DFT results

DFT (r2SCAN) predicts that Ta14AuS2 (space group R-3, no. 148) has a bulk modulus K of 214 GPa.
r2SCAN+rVV10 gives Sm3TmO6 (space group R-3, no. 148) a bulk modulus K of 150 GPa.
DFT (r2SCAN) gives Ba5Sb2O2 (space group P4/mmm, no. 123) a bulk modulus K of 40 GPa.
DFT (r2SCAN) predicts that Hf3SnO8 (space group P-1, no. 2) has a bulk modulus K of 201 GPa.